First-principles data

Formula	Symmetry	Case	Method	Remark	Ionization potential (IP) [eV]	observed
Mo2VSe5Te	-	2D slab	HSEsol	doubtful	5.9	-
RbK4F5	#12	(110) surface, slab thickness = 10.8 Å	MS0	-	5.5	-
W2SnS4Se2	-	sheet	LAK	doubtful	5.7	-
Ga3AlP3Sb	#160	(11-20) surface, slab thickness = 4.0 Å	PBEsol+D3(BJ)	-	5.4	-
Rb2NbO3F	I4mm	(100) surface, 8.0 Å film	r2SCAN meta-GGA	-	4.7	-
germanium ditelluride (GeTe2)	#122	(110) surface, slab thickness = 16.4 Å	HSE06 hybrid DFT	-	5.3	-
Cd3SSe2	#186	(10-10) surface, slab thickness = 7.3 Å	DFT-LDA	-	5.9	-
CdSnO3	R3c	(11-20) surface, 8.3 Å film	GAM	-	6.3	-
InSiTe3	#162	2D slab, number of layers: 1	HSE06+D3	-	5.7	-
lithium metaplumbate (Li2PbO3)	#15	(010) surface, slab thickness = 9.3 Å	HSEsol	-	6.5	-
VPtSe4	-	P_Se defect (site 3 of 4) in a sheet, 12.5% P doping	HSE06 hybrid DFT	-	5.4	-
Ba2GeO2Te2	#11	(010) surface, slab thickness = 6.4 Å	DFT (PBEsol)	-	5.1	-
Tl2HgBr4	#12	(001) surface, slab thickness = 7.4 Å	HSE06 hybrid DFT	-	6.4	-
potassium borohydride (KBH4)	#137	(100) surface, slab thickness = 9.3 Å	DFT (PBEsol)	-	6.4	-
In2HfO5	#63	(001) surface, slab thickness = 10.7 Å	DFT (PBEsol)	-	6.2	-
Hf3ZrSeTe7	-	2D slab	r2SCAN meta-GGA	-	4.9	-
sodium diselenide (NaSe)	#194	(11-20) surface, slab thickness = 11.6 Å	HSE06 hybrid DFT	-	4.8	-
magnesium sesquicarbide (Mg2C3)	#12	(100) surface, slab thickness = 9.3 Å	r2SCAN meta-GGA	-	4.2	-
GaGeSe	R-3m	sheet, 2 layers	rVV10	-	5.2	-
RbKNaSb	P-3m1	(10-10) surface, 4.9 Å film	HSE06 hybrid DFT	-	1.9	-
Pb5Se4Te	#71	(001) surface, slab thickness = 10.9 Å	HSE06 hybrid DFT	-	4.8	-
Bi2Se2Te	-	2D slab	N12-SX	doubtful	5.7	-
CdS	P42/mnm	(110) surface, 17.5 Å film	HSE06 hybrid DFT	-	5.0	CdS (phase not stated): ionisation energy 6.7 eV (single crystal, (110) face, 1x1 surface)
InGa3AsSb3	#160	(11-20) surface, slab thickness = 4.3 Å	HISS	doubtful: this k-mesh is coarse for a metal	5.5	-